Computed values

Calculations on W2MoGe3Si3 (Fmm2, No. 42) with PBEsol (remark: doubtful: it relaxed to a cell whose proportions differ from the given one's by over 8%) yield a density of states within about 0.4 eV of the Fermi energy of 0.202 states/eV per atom. With r2SCAN+rVV10, we obtain for a neutral Nb antisite on the Al site in Hf2NbAl (P4/mmm, No. 123) (32-atom cell) a density of states within about 0.4 eV of the Fermi energy of 0.952 states/eV per atom. Calculations on neutral interstitial S in CsVS2O8 (P-3, No. 147) (36-atom cell) with r2SCAN+D3(BJ) yield a net spin magnetization integrated over the cell of 6 Bohr magnetons and a largest on-site spin moment of 1.659 Bohr magnetons. Calculations on SrFe12O19 (P6_3/mmc, No. 194) with r2SCAN (remark: doubtful: the average over energy may be far from the value at the Fermi level itself, and can even change the other way) yield a density of states within about 0.4 eV of the Fermi energy of 0.304 states/eV per atom and a spin polarization near E_F of -15.24 %.